Simulation summary

indium gallium zinc oxide (space group P2/m, #10), F interstitial defect (F_i), cations ordered, energetically most favourable configuration at each charge by DD-r2SCAN (remark: not checked against measurements) => (0/-) charge transition level above the VBM 1.47 eV, linear pressure coefficient of ε(0/-1) − E_VBM -24 meV/GPa, shift per unit pressure of the (0/-1) trap depth measured from the conduction band edge, E_C − E_T 47 meV/GPa
a-InZnO (In:Zn = 1:3), O atom (bonded to 2 In and 2 Zn; 2.94 Å from the defect) at interstitial H (charge -1; as H on metal; nearest metals Zn at 1.6 Å, Zn at 1.9 Å, In at 2.7 Å, Zn at 2.9 Å and Zn at 2.9 Å) by r2SCAN meta-GGA (remark: not checked against measurements; a learned potential made the glass; usually not the lowest form at this charge; includes a lasting rearrangement of the glass; without the cell's charged background, about 0.2 eV higher per unit of positive charge; with the core hole its sign may differ) => initial-state ΔBE(O 1s) vs. the O mean in the defect-free film -0.25 eV, initial-state O 1s core-level binding energy shift relative to the same atom in the defect-free structure -0.18 eV
hydroxyl-covered monoclinic HfO2(-111) with OH densities of 2.3 nm⁻² (terminal) and 2.3 nm⁻² (bridging), C atom (bonded to 3 H and Si; one of 3 alike) of intact adsorbed SiMe3(OMe), adsorbed at an areal density of 0.76/nm² by PBEsol ΔSCF on r2SCAN+rVV10 geometries (remark: not checked against measurements; at best metastable, as a reacted form is lower) => core-level C 1s binding-energy shift (relative to C bonded to 3 H and Si in gaseous SiMe3(OMe)) -0.01 eV
AsH3 adsorbed on bare Mo(110), coverage 0.89 per nm², intact by RPBE (remark: the same calculation in r2SCAN+rVV10 missed its lab check; at best metastable, as a reacted form is lower in r2SCAN+rVV10) => E_ads (negative for stable adsorption) -0.58 eV